Computed values

Q: What does PBE+SOC give for Ru2Pt [R32]?
A: The density of states within about 0.4 eV of the Fermi level is 1.125 states/eV per atom.

Q: What does PBE give for chromium mononitride [#187]?
A: The lattice constant a is 2.679 Å, the lattice constant c is 2.594 Å, the density is 6.796 g/cm³, the mean distance to the nearest neighbour is 2.019 Å and the shortest distance between two atoms is 2.019 Å.
When CrN (cubic, Fm-3m) is measured, the density is 6.14 g/cm³ (theoretical).

Q: What does HSE06@PBE give for a sheet of Hg2GeO4 [Fddd] (1 layer)?
A: The electron affinity is 4.07 eV.

Task: estimate the PBEsol result for a neutral Mo-on-P antisite defect (site 4 of 5) in TaWMo3P5 [#156] (30-atom cell, chemical potentials of the pure elements) (remark: doubtful: it includes the strain energy of another functional's geometry).
Answer: formation energy 4.98 eV

Task: estimate the PBEsol result for a (100)-oriented slab of ordered W0.5Mo0.5Si2 (thickness ≈ 8 Å, indexed as {001} in the underlying tetragonal cell, As substituted for the outermost Si).
Answer: density of states within about 0.2 eV of the Fermi level 0.720 states/eV per atom

Task: estimate the r2SCAN result for the (010) surface of AgInSn [Amm2] (5.2 Å film).
Answer: density of states within about 0.2 eV of the Fermi level 0.464 states/eV per atom

Task: estimate the r2SCAN+rVV10 result for the niobia(0 1 0) surface [#59] (6.4 Å thick layer).
Answer: electron affinity 3.78 eV
As measured, Nb2O5 (phase not stated) has an electron affinity of 4.25 eV (from conduction band minimum versus vacuum).

Task: estimate the GFN1-xTB (tight binding) result for TaNbW2SSe7 [#6].
Answer: bulk modulus 55 GPa

Task: estimate the MACE-MPA-0 (machine-learned potential) result for the hexagonal yttrium(III) oxide(0001) surface [#164] (11.8 Å thick layer).
Answer: surface energy 0.76 J/m²
In the lab, Y2O3 (cubic, Ia-3) shows a mean surface energy of 1.66 J/m² (surface enthalpy).

Task: estimate the HSE06 result for the GaAlAsSb(11-20) surface [#160] (8.4 Å thick layer).
Answer: electron affinity 3.85 eV

Task: estimate the PBEsol+D3(BJ) result for a neutral native P interstitial in orthorhombic cadmium diphosphide (24-atom host supercell, Cd-rich regime).
Answer: formation energy 1.90 eV

Task: estimate the r2SCAN result for a neutral Zr vacancy in zirconium mononitride [#194] (36-atom host supercell, N-rich regime).
Answer: formation energy 0.32 eV

Task: estimate the PBEsol result for substitutional Ge on the Al site in ZnAl2SnO6 [#164] (sublattice concentration 1/8).
Answer: lattice constant a 3.130 Å, lattice constant c 13.20 Å, mean distance from the doped site to its 4 nearest neighbours 1.847 Å and change in volume per atom -0.888 %

Task: estimate the PBE0@PBE result for the Ba2LaSbO6(0 1 0) surface [#12] (9.1 Å thick layer).
Answer: theoretical smallest direct gap 4.316 eV

Task: estimate the PBE result for a neutral Al vacancy in ordered Ga0.5Al0.5As [#10] (32-atom cell, chemical potentials of the pure elements) (remark: doubtful: it includes the strain energy of another functional's geometry).
Answer: formation energy 2.09 eV

Q: What does r2SCAN give for ordered Ta0.5Nb0.5N [#187]?
A: The lattice constant a is 2.959 Å and the lattice constant c is 5.604 Å.

Q: What does PBE give for the β-gallia(1 0 0) surface [#12] (17.9 Å thick layer) (remark: doubtful: it includes the strain energy of another functional's geometry)?
A: The surface energy is 0.43 J/m².

Q: What does PBE+D3(BJ) give for an ultrathin sheet of AuAlSe2 [#31] (layer count 1) (remark: doubtful)?
A: The ionization energy is 5.18 eV.

Task: estimate the PBE+D3(BJ) result for substitutional Br on the S site (site 2 of 3) in Na2Sr2CS [#174] (sublattice concentration 1/6) (remark: doubtful: the moment doesn't fit the electron count, so bands are partly filled on this k-mesh).
Answer: net spin moment of the cell 0.555 μB and largest spin moment on one atom 0.038 μB

Q: What does PBEsol give for the yttrium monoaluminate(11-20) surface [#167] (5.3 Å thick layer)?
A: The electron affinity is 2.34 eV.

Q: What does PBEsol give for K5AuAsP [#186]?
A: The electron effective mass is 0.26 electron masses.

Q: What does MACE-MPA-0 (machine-learned potential) give for Ga2TeSSe [#9]?
A: The formation energy is -0.51 eV per atom.

Task: estimate the PBE result for the (100) surface of Co2ZrSi2 [I4/mmm] (5.6 Å film) (remark: doubtful: it includes the strain energy of another functional's geometry).
Answer: surface energy 2.55 J/m²

Task: estimate the HSE06@PBE result for spinel cadmium orthosilicate.
Answer: theoretical band gap 2.83 eV

Q: What does PBE+D3(BJ) give for Br substituting for S (next to 1 Pt and 2 Sn) in SnPtS4 [P2/m] (1 in 16)?
A: The lattice constant a is 5.388 Å, the lattice constant b is 3.640 Å, the lattice constant c is 6.270 Å, the mean distance from the doped site to its 3 nearest neighbours is 2.836 Å and the change in volume per atom is 2.022 %.

Task: estimate the PBE+D3(BJ) result for an ultrathin sheet of SnCuO2 [#99] (2-layer).
Answer: mean distance to the nearest neighbour 2.025 Å, height between the outermost atoms 5.893 Å and mean spacing of the layers 4.339 Å

Q: What does optB88-vdW give for a (110)-oriented slab of lanthanum monoselenide (thickness of about 8 Å, with substitution of the outermost La by Y)?
A: The density of states within about 0.2 eV of the Fermi level is 0.613 states/eV per atom.

Q: What does LDA give for a neutral S vacancy (site 6 of 6) in WMoS3Se [#156] (36-atom cell, chemical potentials of the pure elements) (remark: doubtful: it includes the strain energy of another functional's geometry)?
A: The formation energy is 3.61 eV.

Q: What does r2SCAN give for the (11-20) surface of ScZn2Te3H [P-6m2] (7.8 Å film)?
A: The electron affinity is 4.48 eV.

Task: estimate the PBE result for Y2ScAlN4 [#166].
Answer: lattice constant a 3.283 Å and lattice constant c 31.77 Å

Q: What does PBE give for substitutional Br on the O site in titania [#180] (16.7% Br-doped)?
A: The net spin moment of the cell is 1 μB and the largest spin moment on one atom is 0.333 μB.

Task: estimate the PBEsol result for HfZrTiN3 [#156].
Answer: lattice constant a 3.136 Å and lattice constant c 7.639 Å